First-principles data

According to DFT-PBEsol, C<sub>5</sub>Si (space group P3m1, No. 156) (+1.5% isotropic strain within the (0001) plane) has a harmonic average of the effective mass of holes over crystal directions of 0.519 m0, a total energy per atom referenced to zero strain of 7.598 meV per atom and a half-trace of the in-plane stress tensor (compression negative) of 11.20 GPa.

According to DFT-PBE, ordered Mg<sub>0.375</sub>Cd<sub>0.125</sub>Zn<sub>0.5</sub>Se (space group Pm, No. 6) has a harmonic average of the effective mass of holes over crystal directions of 0.363 m0.

According to GFN1-xTB (tight binding), ordered WS<sub>0.5</sub>Se<sub>1.5</sub> (space group P3m1, No. 156) (-1.5% strain along the [1-100] axis, no transverse cell relaxation) (remark: doubtful) has a harmonic average of the effective mass of holes over crystal directions of 0.802 m0.

According to DFT-PBE, Br<sub>2</sub>NbSe<sub>2</sub> (space group C2/m, No. 12) (+3.6% isotropic strain within the (001) plane) (remark: doubtful) has a harmonic average of the effective mass of holes over crystal directions of 1.476 m0.

At the MS2 level, CdK<sub>4</sub>P<sub>2</sub> (space group R-3m, No. 166) (+0.8% uniaxial deformation along [11-20]) (remark: doubtful) shows a harmonic average of the effective mass of holes over crystal directions of 2.393 m0.

At the r²SCAN+rVV10 level, NiO<sub>2</sub>Zn (space group P1, No. 1) (remark: doubtful) shows a harmonic average of the effective mass of holes over crystal directions of 0.759 m0.

At the DFT-PBEsol level, an isolated sheet of MoO<sub>8</sub>V<sub>2</sub> (uniaxial strain of +1% parallel to the shortest primitive vector) shows a harmonic average of the effective mass of holes over crystal directions of 6.642 m0.

At the DFT-PBEsol level, cubic LaAlO3 (space group Pm-3m) (+2% uniaxial strain along [110], other dimensions held) (remark: doubtful) shows a harmonic average of the effective mass of holes over crystal directions of 0.893 m0.

At the DFT-r2SCAN level, O<sub>9</sub>Pb<sub>3</sub>TiZr<sub>2</sub> (space group Pm, No. 6) shows a harmonic average of the effective mass of holes over crystal directions of 0.596 m0.

At the DFT-r2SCAN level, AlIn<sub>3</sub>N<sub>6</sub>Sc<sub>2</sub> (space group Pm, No. 6) (+1% uniaxial deformation along [100]) (remark: doubtful) shows a harmonic average of the effective mass of holes over crystal directions of 0.766 m0.

At the DFT (LDA) level, β-BiI shows a harmonic average of the effective mass of holes over crystal directions of 0.537 m0.

According to DFT-PBEsol, ordered GaP<sub>0.4</sub>As<sub>0.6</sub> (space group Cm, No. 8) (+3% uniaxial deformation along [100]) has a harmonic average of the effective mass of holes over crystal directions of 0.118 m0, a total energy per atom referenced to zero strain of 7.796 meV per atom and a uniaxial normal stress (compression negative) of 3.946 GPa.

At the DFT (LDA) level, Ba3MgNb2O9 (space group P-3m1) shows a harmonic average of the effective mass of holes over crystal directions of 1.208 m0.

In experiments on CSi (6H, P63mc), the hole mass is 1 m_e (p-type, Hall measurements). According to DFT-PBEsol, moissanite-6H (CSi) (-1.6% isotropic strain within the (0001) plane) has a harmonic average of the effective mass of holes over crystal directions of 0.725 m0.

According to DFT-PBEsol, FeTaO4 (space group F222) (remark: doubtful) has a harmonic average of the effective mass of holes over crystal directions of 1.368 m0.

According to DFT-PBE, Y2TaNbO8 (space group C2) (-1% biaxial strain in the (001) plane) has a harmonic average of the effective mass of holes over crystal directions of 1.861 m0.

According to DFT-r2SCAN, BaO<sub>2</sub>STi (space group Pm, No. 6) (-1.6% uniaxial deformation along [010]) has a harmonic average of the effective mass of holes over crystal directions of 0.711 m0.

At the GLLB-SC level, an isolated sheet of HfO<sub>2</sub>S<sub>3</sub>SeZr (biaxial strain ε<sub>∥</sub> = -1%) shows a harmonic average of the effective mass of holes over crystal directions of 0.420 m0.

At the revTPSS level, a sheet of Sb4Se3Te3 (remark: doubtful) shows a harmonic average of the effective mass of holes over crystal directions of 1.159 m0.

According to AM05, GeHfO<sub>8</sub>Si<sub>2</sub> (space group Imm2, No. 44) (at 5 GPa) has a harmonic average of the effective mass of holes over crystal directions of 1.538 m0.

According to GLLB-SC, ordered W<sub>0.5</sub>Mo<sub>0.5</sub>Te<sub>0.5</sub>Se<sub>1.5</sub> (space group P1, No. 1) (+2% strain along the [001] axis, no transverse cell relaxation) has a harmonic average of the effective mass of holes over crystal directions of 1.080 m0.

At the DFT-PBE level, Al<sub>2</sub>LaO<sub>6</sub>Sc (space group I-42m, No. 121) (at 1.5 GPa) shows a harmonic average of the effective mass of holes over crystal directions of 1.059 m0.

At the DFT-PBEsol level, ordered Hf<sub>1.5</sub>Zr<sub>1.5</sub>GeO<sub>8</sub> (space group C2, No. 5) shows a harmonic average of the effective mass of holes over crystal directions of 1.918 m0.

At the r²SCAN+rVV10 level, 2H-MoTe2 (space group P63/mmc) (at 0.5 GPa) shows a harmonic average of the effective mass of holes over crystal directions of 1.325 m0.

According to PBE+D3(BJ), ordered W<sub>0.25</sub>Mo<sub>0.75</sub>S<sub>2</sub> (space group Imm2, No. 44) (+2% biaxial strain in (010), no Poisson relaxation) has a harmonic average of the effective mass of holes over crystal directions of 0.645 m0, a total energy per atom referenced to zero strain of 11.56 meV per atom and a half-trace of the in-plane stress tensor (compression negative) of 5.384 GPa.

According to DFT-PBE, TiZrO4 (space group P21) (on the lattice of HfZrO4) (remark: doubtful) has a harmonic average of the effective mass of holes over crystal directions of 1.652 m0.

According to DFT-PBE, LaYNb2O8 (space group C2) (+3.38% shear strain between [001] and [010]) (remark: doubtful) has a harmonic average of the effective mass of holes over crystal directions of 1.808 m0.

At the DFT-PBEsol level, ilmenite MgO<sub>3</sub>Sn (at 2.5 GPa) shows a harmonic average of the effective mass of holes over crystal directions of 1.851 m0.

At the rev-vdW-DF2 level, Bi<sub>3</sub>GeSbTe<sub>7</sub> (space group P3m1, No. 156) (at 1 GPa) shows a harmonic average of the effective mass of holes over crystal directions of 0.054 m0.

According to GLLB-SC, In2GaP3 (space group Imm2) has a harmonic average of the effective mass of holes over crystal directions of 0.217 m0.

At the DFT (LDA) level, an isolated sheet of S<sub>2</sub>Sn (biaxial strain ε<sub>∥</sub> = +4%) (remark: doubtful) shows a harmonic average of the effective mass of holes over crystal directions of 1.807 m0.

According to DFT-PBE, soda niter (NNaO<sub>3</sub>) (+1% strain along the [11-20] axis, no transverse cell relaxation) (remark: doubtful) has a harmonic average of the effective mass of holes over crystal directions of 7.285 m0.